compound	symmetry	system	method	remark	result
scandium copper sulfide (Sc₂Cu₂S₅)	P4₂/m	-	DFT-HSE06	-	electronic DOS in a window of about ±0.4 eV centered on the Fermi energy 0.233 states/eV per atom
AgGe₂P₃	Cc	-	PET-MAD-S 1.6 (machine-learned potential)	-	Voigt–Reuss–Hill shear modulus 28.03 GPa; modulus of elasticity (Hill average) 74.33 GPa; Poisson's ratio (Hill) 0.326; polycrystalline longitudinal elastic wave velocity v_l 4.888 km/s; polycrystalline transverse sound velocity 2.485 km/s; elastic Debye temperature θ_D 300.1 K
Ti-Ta-Cu-Pt compound TiTaCu₅Pt	Pmm2	-	DFT-PBEsol	-	electronic DOS in a window of about ±0.2 eV centered on the Fermi energy 0.701 states/eV per atom; Voigt–Reuss–Hill shear modulus 50.68 GPa; modulus of elasticity (Hill average) 138.8 GPa; Poisson's ratio (Hill) 0.369; polycrystalline longitudinal elastic wave velocity v_l 4.611 km/s; polycrystalline transverse sound velocity 2.099 km/s
Pb3SnTe4	C2/m	-1% biaxial strain in the (001) plane	MS2	-	computed direct gap E_g,dir 0.518 eV
Sr-Mg-Hg compound SrMg₂Hg₂	I4/mmm	+2.4% isotropic strain within the (100) plane	BLYP	-	atomic volume 28.6 Å3/atom
scandium aluminum oxide (Sc₃AlO)	Pm3̄m	-1.5% isotropic strain within the (111) plane	DFT-PBEsol	-	computed energy gap 0.00 eV
Co-Au-Al compound CoAu₆Al	P4/mmm	-	DFT-r2SCAN	not the ground state	density 15.99 g/cm^3; avg. NN distance r_NN 2.823 Å; cell length a 4.124 Å; lattice constant c 7.741 Å; mean bond length between the Au site and its 12 nearest neighbours 2.857 Å
La2Si2O7	C2/m	-	DFT-r2SCAN	doubtful	harmonic average of the effective mass of holes over crystal directions 2.309 m_e